Computed values

With PET-OMAD-S (machine-learned potential), we obtain for ordered Ba0.5Ca0.5Te (space group #166) an isotropic shear modulus μ (Hill approximation) of 19.75 GPa, a modulus of elasticity (Hill average) of 49.60 GPa, an elastic stiffness constant C11 of 57.37 GPa, an elastic stiffness constant C12 of 18.21 GPa, an elastic stiffness constant C13 of 24.60 GPa and an elastic stiffness constant C33 of 54.57 GPa.
Calculations on ordered MgS0.25Te0.75 (space group #160) with PET-OMat-S (machine-learned potential) yield a softest optical mode frequency at q = 0 (negative if unstable) of 29.58 cm⁻¹.
Calculations on CsBrF2 (space group Pnnm) (+1.5% biaxial strain in the (010) plane) with evGW0@r2SCAN yield a calculated minimum direct energy gap of 8.291 eV.
Calculations on Al3BN3P (space group P3m1) with r²SCAN yield a crystallographic density D_x of 3.136 g/cm^3, a mean nearest-neighbour (NN) spacing of 1.831 Å, a lattice parameter along the a axis of 3.131 Å, a cell length c of 10.28 Å and an average distance from the Al site to its first coordination shell of 1.897 Å.
With HSE06, we obtain for Cs2KLuCl6 (space group #225) a calculated E_g of 6.58 eV.
With PET-OMat-S (machine-learned potential), we obtain for Ta3In (space group #123) a softest optical mode frequency at q = 0 (negative if unstable) of 111.7 cm⁻¹.
Calculations on GaAl2B2N5 (space group Imm2) (at 4 GPa) with PET-OMAD-S (machine-learned potential) yield a κ_l,avg (300 K) of 58.15 W/(m·K) and an average κ_L at 300 K (isotopically pure) of 60.88 W/(m·K).
Calculations on Cd4Zn2SSe5 (space group #156) with r²SCAN yield a calculated minimum direct energy gap of 1.183 eV.